We ran transition-state theory on optB88-vdW//r²SCAN+rVV10 on the reaction nPrCOOH → C4H7O2* + H* (by O-H scission, opening one of the surface's Si-O bonds; nPrCOOH = butanoic acid) on SiOCH, modeled as methylated amorphous SiO2 with 2.8 Si-CH3 and 1.4 OH per nm² (1.45 nm² supercell, gas pressure 10 Pa) (remark: r2SCAN+rVV10 missed its lab check on sticking probabilities; one patch of a glass that a learned potential made; the product can fall back, so it assumes a further step that takes 1 s; the slab may have a lower form; with estimated vibrations) and found that its lg(r_net / s⁻¹) per site, competing pathways excluded, T = 150 °C is -14.2, its lg(r_net / s⁻¹) per site, competing pathways excluded, T = 250 °C is -14.3, its lg(r_net / s⁻¹) per site, competing pathways excluded, T = 350 °C is -14.4 and its lg(r_net / s⁻¹) per site, competing pathways excluded, T = 450 °C is -14.4. We ran transition-state theory on optB88-vdW//r²SCAN+rVV10 on the reaction [C4H11O3Si]* + Ru(tmm)(CO)3 → [C4H11O3Si]Ru(tmm)(CO)2* + CO (Ru(tmm)(CO)3 = tricarbonyl(trimethylenemethane)ruthenium) at a full inhibitor layer of butyltrihydroxysilane (bound by Si(nBu)(OH)3 + NH2* → SiC4H11O3* + NH3; 3.4 per nm²) on a-Si3N4 surface bearing 4.3 NH2 groups and 4.3 NH groups per nm² (1.16 nm² supercell, gas pressure 10 Pa) (remark: not checked against measurements; its edge-sharing tetrahedra may be unusually reactive; one patch of a glass that a learned potential made; the slab has a lower form; with estimated vibrations) and found that its lg(r_net / s⁻¹) per site, competing pathways excluded, T = 150 °C is -15.7, its lg(r_net / s⁻¹) per site, competing pathways excluded, T = 250 °C is -12.8 and its lg(r_net / s⁻¹) per site, competing pathways excluded, T = 350 °C is -10.7. We ran transition-state theory on optB88-vdW//r²SCAN+rVV10 on the reaction O-H* + HfCl4 → O-HfCl3* + HCl at a full inhibitor layer of (dimethylamino)trimethylsilane (bound by SiMe3(NMe2) + H* → SiC3H9* + C2H7N; 3.4 per nm²), less one molecule per cell, on amorphous TiO2 with 4.1 OH/nm² (1.46 nm² supercell, gas pressure 10 Pa) (remark: not checked against measurements; one patch of a glass that a learned potential made; with estimated vibrations) and found that its lg(r_net / s⁻¹) per site, competing pathways excluded, T = 150 °C is 3.5, its lg(r_net / s⁻¹) per site, competing pathways excluded, T = 250 °C is 4.1 and its lg(r_net / s⁻¹) per site, competing pathways excluded, T = 350 °C is 4.0. We ran transition-state theory on r²SCAN+rVV10 on the reaction [C2H3O2]* + HfCp2Me2 → Me* + [C2H3O2]Hf(C5H5)2Me* (HfCp2Me2 = bis(cyclopentadienyl)dimethylhafnium) at a full inhibitor layer of acetic acid (bound by AcOH → C2H3O2* + ½ H2; 7.4 per nm²) on bare W(110) (1.48 nm² cell, gas at 10 Pa) (remark: not checked against measurements; from a constrained structure, not a true saddle; the final products' energy is unknown; with estimated vibrations) and found that its lg(r_net / s⁻¹) per site, competing pathways excluded, T = 150 °C is -81.5, its lg(r_net / s⁻¹) per site, competing pathways excluded, T = 250 °C is -66.6 and its lg(r_net / s⁻¹) per site, competing pathways excluded, T = 350 °C is -56.6. We ran transition-state theory on rev-vdW-DF2//r²SCAN+rVV10 on the reaction HfCl4 → HfCl3* + Cl* at a full inhibitor layer of thiophene (bound by thiophene → C4H4S*; 2.5 per nm²) on clean ruthenium (0001) surface (1.57 nm² supercell, gas pressure 10 Pa) (remark: not checked against measurements; an unconfirmed saddle; the product can fall back, so it assumes a further step that takes 1 s; with estimated vibrations) and found that its lg(r_net / s⁻¹) per site, competing pathways excluded, T = 150 °C is -3.8, its lg(r_net / s⁻¹) per site, competing pathways excluded, T = 250 °C is -5.6 and its lg(r_net / s⁻¹) per site, competing pathways excluded, T = 350 °C is -6.8. When the reaction Mo(cht)(CO)3 → Mo(cht)(CO)2* + CO (Mo(cht)(CO)3 = tricarbonyl(cycloheptatriene)molybdenum) on (3 NH2 + 1 NH3) per 4 top Al atoms on AlN(0001) (1.00 nm² supercell, gas pressure 10 Pa) is calculated with transition-state theory on ωB97M-V//r²SCAN+rVV10 (remark: r2SCAN+rVV10 missed its lab check on sticking probabilities; the polar slab has an unscreened field), the lg(r_net / s⁻¹) per site, competing pathways excluded, T = 150 °C is -11.8, the lg(r_net / s⁻¹) per site, competing pathways excluded, T = 250 °C is -9.8, the lg(r_net / s⁻¹) per site, competing pathways excluded, T = 350 °C is -8.4 and the lg(r_net / s⁻¹) per site, competing pathways excluded, T = 450 °C is -7.3. When the reaction C4H12NSi* + H2 → C4H13NSi + H* at a full inhibitor layer of bis(dimethylamino)dimethylsilane (bound by SiMe2(NMe2)2 + H* → SiC4H12N* + C2H7N; 2.3 per nm²) on hydroxylated monoclinic ZrO2 (-111) surface with a bridging OH density of 4.5 nm⁻² (1.33 nm² supercell, gas pressure 10 Pa) is calculated with transition-state theory on ωB97M-V//r²SCAN+rVV10 (remark: r2SCAN+rVV10 missed its lab check on layers' densities and losses; a higher saddle may lie on the way), the lg(r_net / s⁻¹) per site, competing pathways excluded, T = 150 °C is -19.2, the lg(r_net / s⁻¹) per site, competing pathways excluded, T = 250 °C is -15.1, the lg(r_net / s⁻¹) per site, competing pathways excluded, T = 350 °C is -12.4 and the lg(r_net / s⁻¹) per site, competing pathways excluded, T = 450 °C is -10.4. We ran transition-state theory on r²SCAN+rVV10 on the reaction [C4H9N]H* + HfCp(NMe2)3 → [C4H9N]Hf(C5H5)(NMe2)2* + HNMe2 (HfCp(NMe2)3 = (cyclopentadienyl)tris(dimethylamido)hafnium) at a full inhibitor layer of butylamine (bound by BuNH2 + OH* → C4H10N* + H2O; 4.2 per nm²) on amorphous HfO2 with 6.7 OH/nm² (1.19 nm² supercell, gas pressure 10 Pa) (remark: not checked against measurements; a higher saddle may lie on the way; one patch of a glass that a learned potential made; with estimated vibrations) and found that its lg(r_net / s⁻¹) per site, competing pathways excluded, T = 150 °C is -33.3, its lg(r_net / s⁻¹) per site, competing pathways excluded, T = 250 °C is -28.3 and its lg(r_net / s⁻¹) per site, competing pathways excluded, T = 350 °C is -24.9. We ran transition-state theory on rev-vdW-DF2//r²SCAN+rVV10 on the reaction O-H* + MoCl5 → O-MoCl4* + HCl at a full inhibitor layer of hexanethiol (bound by HexSH + OH* → C6H13S* + H2O; 4.5 per nm²), less one molecule per cell, on amorphous Al2O3 with 7.2 OH/nm² (1.11 nm² supercell, gas pressure 10 Pa) (remark: not checked against measurements; one patch of a glass that a learned potential made; the slab has a lower form; with estimated vibrations) and found that its lg(r_net / s⁻¹) per site, competing pathways excluded, T = 250 °C is -10.5, its lg(r_net / s⁻¹) per site, competing pathways excluded, T = 400 °C is -8.7 and its lg(r_net / s⁻¹) per site, competing pathways excluded, T = 550 °C is -7.5. We ran transition-state theory on rev-vdW-DF2//r²SCAN+rVV10 on the reaction O-H* + Ru(tmm)(CO)3 → O-Ru(CO)3(tmm·H)* (Ru(tmm)(CO)3 = tricarbonyl(trimethylenemethane)ruthenium) at a full inhibitor layer of (dimethylamino)trimethylsilane (bound by SiMe3(NMe2) + H* → SiC3H9* + C2H7N; 3.9 per nm²), less one molecule per cell, on amorphous Ta2O5 with 4.7 OH per nm² (1.27 nm² cell, gas at 10 Pa) (remark: not checked against measurements; one patch of a glass that a learned potential made; the product can fall back, so it assumes a further step that takes 1 s; the slab has a lower form; with estimated vibrations) and found that its lg(r_net / s⁻¹) per site, competing pathways excluded, T = 150 °C is -24.0, its lg(r_net / s⁻¹) per site, competing pathways excluded, T = 250 °C is -22.1 and its lg(r_net / s⁻¹) per site, competing pathways excluded, T = 350 °C is -20.9. When the reaction MoO2Cl2 → MoO2Cl* + Cl* at a full inhibitor layer of pivalic acid (bound by tBuCOOH → C5H9O* + O* + ½ H2; 2.6 per nm²), less one molecule per cell, on clean molybdenum (110) surface (1.54 nm² supercell, gas pressure 10 Pa) is calculated with transition-state theory on optB88-vdW//r²SCAN+rVV10 (remark: not checked against measurements; an upper limit; with estimated vibrations), the lg(r_net / s⁻¹) per site, competing pathways excluded, T = 250 °C is 4.2, the lg(r_net / s⁻¹) per site, competing pathways excluded, T = 400 °C is 4.2 and the lg(r_net / s⁻¹) per site, competing pathways excluded, T = 550 °C is 4.1. We ran transition-state theory on optB88-vdW//r²SCAN+rVV10 on the reaction O-H* + MoO2Cl2 → O-MoO2Cl* + HCl at a full inhibitor layer of (dimethylamino)trimethylsilane (bound by SiMe3(NMe2) + H* → SiC3H9* + C2H7N; 3.4 per nm²), less one molecule per cell, on Si(100)-(2×1) surface with one OH and one H per dimer and all OH groups aligned on one side of the row (1.18 nm² supercell, gas pressure 10 Pa) (remark: not checked against measurements; an unconfirmed saddle; with estimated vibrations) and found that its lg(r_net / s⁻¹) per site, competing pathways excluded, T = 250 °C is -0.5, its lg(r_net / s⁻¹) per site, competing pathways excluded, T = 400 °C is -0.6 and its lg(r_net / s⁻¹) per site, competing pathways excluded, T = 550 °C is -0.6. We ran transition-state theory on rev-vdW-DF2//r²SCAN+rVV10 on the reaction [C6H6N]* + HfCl4 → Cl* + [C6H6N]HfCl3 at a full inhibitor layer of aniline (bound by aniline → C6H6N* + ½ H2; 4.5 per nm²) on bare (100) face of TiN (1.78 nm² supercell, gas pressure 10 Pa) (remark: not checked against measurements; from a constrained structure, not a true saddle; in the adsorbed product the ligand only bridges to the surface; other bonds change too; the constraint may raise the top; with estimated vibrations) and found that its lg(r_net / s⁻¹) per site, competing pathways excluded, T = 150 °C is -18.6, its lg(r_net / s⁻¹) per site, competing pathways excluded, T = 250 °C is -15.2 and its lg(r_net / s⁻¹) per site, competing pathways excluded, T = 350 °C is -12.9. We ran transition-state theory on r²SCAN+rVV10 on the reaction MoCl5 → MoCl4* + Cl* at a full inhibitor layer of acetic acid (bound by AcOH → C2H3O2* + H*; 3.2 per nm²) on bare TiSi2(001) in the C54 phase (1.57 nm² supercell, gas pressure 10 Pa) (remark: not checked against measurements; an unconfirmed saddle; other bonds change too; the slab has a lower form; with estimated vibrations) and found that its lg(r_net / s⁻¹) per site, competing pathways excluded, T = 250 °C is 4.1, its lg(r_net / s⁻¹) per site, competing pathways excluded, T = 400 °C is 4.1 and its lg(r_net / s⁻¹) per site, competing pathways excluded, T = 550 °C is 4.0. When the reaction O-H* + Si(nPr)(OMe)3 → O-Si(nPr)(OMe)2* + MeOH (Si(nPr)(OMe)3 = trimethoxy(propyl)silane) on Cu2O(100) with 5.6 bridging OH per nm² (a model of copper's native oxide) (1.43 nm² cell, gas at 10 Pa) is calculated with transition-state theory on rev-vdW-DF2//r²SCAN+rVV10 (remark: this method missed its lab check on sticking probabilities), the lg(r_net / s⁻¹) per site, competing pathways excluded, T = 150 °C is -7.2, the lg(r_net / s⁻¹) per site, competing pathways excluded, T = 250 °C is -6.7, the lg(r_net / s⁻¹) per site, competing pathways excluded, T = 350 °C is -6.4 and the lg(r_net / s⁻¹) per site, competing pathways excluded, T = 450 °C is -6.1. We ran transition-state theory on optB88-vdW//r²SCAN+rVV10 on the reaction Ta(NMe2)5 → C10H29N5Ta* + H* (by C-H scission; Ta(NMe2)5 = pentakis(dimethylamido)tantalum) at a full inhibitor layer of butanethiol (bound by BuSH → C4H9S* + ½ H2; 6.1 per nm²) on bare Cu(111) (1.48 nm² cell, gas at 10 Pa) (remark: not checked against measurements; a surface atom is drawn up, over an unknown barrier; from a constrained structure, not a true saddle; the final products' energy is unknown; with estimated vibrations) and found that its lg(r_net / s⁻¹) per site, competing pathways excluded, T = 150 °C is -50.0, its lg(r_net / s⁻¹) per site, competing pathways excluded, T = 250 °C is -40.8 and its lg(r_net / s⁻¹) per site, competing pathways excluded, T = 350 °C is -34.5. We ran transition-state theory on r²SCAN+rVV10 on the reaction BuPO3H2 → O2P(OH)Bu* + H* (by O-H scission, on the surface's metal atoms; BuPO3H2 = butylphosphonic acid) on bare cubic TaN(100), distorted (1.54 nm² cell, gas at 10 Pa) (remark: this method missed its lab check on sticking probabilities; a structure isn't fully relaxed; its electronic state is in doubt; the adsorbed molecule has all but reacted; the ideal slab's distortion is peculiar to this cell; with estimated vibrations) and found that its lg(r_net / s⁻¹) per site, competing pathways excluded, T = 150 °C is 3.4, its lg(r_net / s⁻¹) per site, competing pathways excluded, T = 250 °C is 4.3, its lg(r_net / s⁻¹) per site, competing pathways excluded, T = 350 °C is 4.3 and its lg(r_net / s⁻¹) per site, competing pathways excluded, T = 450 °C is 4.2. We ran transition-state theory on r²SCAN+rVV10 on the reaction O-H* + HfCp(NMe2)3 → O-Hf(C5H5)(NMe2)2* + HNMe2 (HfCp(NMe2)3 = (cyclopentadienyl)tris(dimethylamido)hafnium) on amorphous MoO3 with 4.1 OH per nm² (a model of molybdenum's native oxide) (1.46 nm² cell, gas at 10 Pa) (remark: this method missed its lab check on sticking probabilities; an electron probably moves on adsorption; an upper limit; no saddle was found; one patch of a glass that a learned potential made) and found that its lg(r_net / s⁻¹) per site, competing pathways excluded, T = 150 °C is 4.1, its lg(r_net / s⁻¹) per site, competing pathways excluded, T = 250 °C is 4.1, its lg(r_net / s⁻¹) per site, competing pathways excluded, T = 350 °C is 4.0 and its lg(r_net / s⁻¹) per site, competing pathways excluded, T = 450 °C is 4.0.